First-principles data

BaCo(CO3)2 (R-3m, #166); PBEsol+U+V (U and V by linear response); band gap by PBEsol+U+V: 3.91 eV
LuTlPo2 (P63/mmc); r2SCAN+rVV10; density: 9.37 g/cm³; energy above competing phases: 7 meV/atom; cohesive energy: 3.83 eV/atom